First-principles data

formula	symmetry	case	theory	remark	result
SrAgO2	P4/mmm	+1.6% uniaxial strain along [001]	DFT-r2SCAN	-	mean transverse normal strain -0.112 %
GeSi5C6	R3, rhombohedral	-	DFT-r2SCAN	-	volume 11 Å^3/atom
ordered PtSe0.25S0.75	I-42m, tetragonal	-	PET-MAD-S 1.6 (machine-learned potential)	-	volume 19 Å^3/atom
ordered Ba0.25Ca0.75O	Cmmm, orthorhombic	-	r2SCAN+rVV10	-	computed band gap 3.2 eV
CdSnSeTe	P4mm, tetragonal	-	rVV10	-	density of states within about 0.2 eV of the Fermi energy 0.228 states/eV per atom; ⟨v_F⟩ 5.639 10⁵ m/s
Zn2CaGe2	C2/m, monoclinic	in the unit cell of SrZn2Ge2	DFT-PBEsol	-	density of states within about 0.2 eV of the Fermi energy 0.156 states/eV per atom; directionally averaged resistivity–mean free path product 54.77 10⁻¹⁶ Ω m²
NiCrLa2O6	R-3, rhombohedral	-	DFT-r2SCAN	doubtful: the run may have ended in a false, metastable or unconverged electronic or spin state	density of states within about 0.2 eV of the Fermi energy 0.529 states/eV per atom; spin polarization near E_F 100 %
B2NP	P-4m2, tetragonal	(110) biaxial strain, ε = +2.4%	DFT-r2SCAN	-	elastic strain energy 16.39 meV/atom; average in-plane stress (σ_xx + σ_yy)/2 (tensile > 0) 12.55 GPa
Al6P5As	P-4m2, tetragonal	-	PET-OMAD-S (machine-learned potential)	-	second-order elastic constant C44 54.04 GPa; Poisson's ratio (Hill) 0.279; H_V (empirical estimate) 6.256 GPa; polycrystalline longitudinal sound velocity 7.215 km/s; polycrystalline transverse sound velocity 3.992 km/s; Debye temperature from elastic constants 481.1 K
WNi	Pmma	-	BLYP	-	density of states within about 0.2 eV of the Fermi energy 0.809 states/eV per atom; ⟨v_F⟩ 3.607 10⁵ m/s
PdNb2Si2	Immm, orthorhombic	+1.5% axial strain along [100] at fixed cross-section	DFT-PBEsol	without LO-TO splitting	highest Γ-point phonon frequency 479 1/cm
Pt2CuZn	Pmm2	-	DFT-HSE06	-	density of states within about 0.2 eV of the Fermi energy 0.280 states/eV per atom; ⟨v_F⟩ 9.273 10⁵ m/s